Simulation summary

LDA predicts that K2Ge2Cl3Br3 (P-4m2) has a lowest optical phonon at the zone centre (negative if imaginary) of -101.3 cm⁻¹.